Calculated properties

Compound; Space group; System; Functional; Result
Mn5Ge3Br16; No. 8; -; r²SCAN+U+rVV10; normalized first moment of the occupied Br 4p projected density of states about the VBM -2.51 eV
LiYAuGa; No. 216; -; DFT (r2SCAN); splitting of the top two valence bands 0.47 eV
K3Zn2HF6; No. 139; -; r²SCAN shifted to the HSE06 gap; "ordinary refractive index at 589 nm 1.50; c-axis refractive index at 589 nm 1.55"
Mg4NbPd5; No. 123; -; DFT (r2SCAN); "modulus of rigidity (G) 54.9 GPa; Young's modulus 143 GPa; negative ratio of transverse to axial strain 0.30; mass density 7.63 g cm⁻³; bulk modulus 119 GPa; universal elastic anisotropy (A_U) 0.76"
TiTaRh2; No. 123; -; DFT (r2SCAN); electronic density of states at the Fermi level N(E_F) 0.81 per eV per atom
Na2Cu2Te3; No. 12; -; r²SCAN+rVV10; "average Na Bader charge 0.84 e; average Cu Bader charge 0.20 e; average Te Bader charge -0.69 e"
Rh5Ir6Zn; Immm; -; DFT (r2SCAN); "mean Bader basin volume V_Bader of Rh 13.1 Å^3; mean Bader basin volume V_Bader of Ir 15.3 Å^3; mean Bader basin volume V_Bader of Zn 9.7 Å^3"
Sc6As3PS2; C2/m; -; DFT (r2SCAN); "unscreened free-carrier plasma energy ħω_p 4.25 eV; lowest plasmon excitation energy 18.18 eV; solar absorptance of an opaque sample 60 %; luminous transmittance of a 10 nm thick film 44 %; hyperbolic window width 0.00 eV; average imaginary part of the interband relative permittivity (800–2500 nm) 2.6"
LiScPdIn; No. 216; -; DFT (r2SCAN); "λ_dip (reflectance) 520 nm; R at the reflectance dip 41 %"
RbLi3Te2; No. 12; -; r²SCAN+rVV10; "ΔE_hull 39 meV/atom; atomization energy per atom 2.96 eV/atom; mass density 3.55 g cm⁻³; formation energy with SOC -1.170 eV/atom"
SnSbTe4; No. 12; -; r²SCAN+rVV10; "CIELAB lightness L* 84; CIELAB a* 0.00; CIELAB b* -1; C*_ab 1"
HfTaGa6; P4/mmm; -; DFT (r2SCAN); electronic density of states at the Fermi level N(E_F) 0.15 per eV per atom
Sn2SeS3; No. 31; -; r²SCAN+rVV10; bulk elastic modulus 34 GPa
Zr3Se; No. 62; -; DFT (r2SCAN); "unscreened free-carrier plasma energy ħω_p 2.40 eV; minimum principal-axis bare plasma energy ħω_p,min 2.30 eV; lowest plasmon excitation energy 18.59 eV; solar absorptance of an opaque sample 43 %; luminous transmittance of a 10 nm thick film 19 %; hyperbolic window width 0.00 eV"
Ca4HfNb3N8; No. 166; -; DFT (r2SCAN); electronic density of states at the Fermi level N(E_F) 0.30 per eV per atom
Gd2Cl5; No. 11; 155Gd Mössbauer spectrum; r²SCAN+rVV10; ⟨δ⟩ relative to the SmPd3 source 0.64 mm/s